Computed values

Crystal  Method  Remark  Result
In0.6875Ga0.3125As0.8125Sb0.1875/InAs on GaSb(110)  HSE06+SOC  -  conduction band offset (InAs relative to In0.6875Ga0.3125As0.8125Sb0.1875) -0.038 eV; valence band offset (In0.6875Ga0.3125As0.8125Sb0.1875 relative to InAs) 0.191 eV; theoretical bandgap of In0.6875Ga0.3125As0.8125Sb0.1875 0.101 eV; theoretical bandgap of InAs 0.253 eV
amorphous SiO2/largely crystalline HfO2 with a layer of Lu-Ge oxide containing 75% Lu and 25% Ge  r2SCAN with HSE06's opening  a learned potential made the glass  theoretical band gap of the slab 4.777 eV
nickel oxide (100)/magnesium silicon arsenide (001)  r2SCAN+rVV10  -  work of separation per unit area 1.00 J/m2; d_min (film–substrate) 2.02 Å; interface dipole -1.08 eV
Pnma LaAsTe(001) on Cmce Ba5Sb4(001)  r2SCAN+rVV10  -  work of separation per unit area 0.98 J/m2; d_min (film–substrate) 3.17 Å; interface dipole 1.46 eV